Calculated properties

Task: estimate the rev-vdW-DF2 result for NH$_{3}$ on Ir(111) with one fcc-hollow O per four surface Ir atoms in a (2×2) arrangement (associative (non-dissociative) adsorption at 0.98 nm⁻²).
Answer: closest bonding distance of adsorbate N to surface Ir 2.14 Å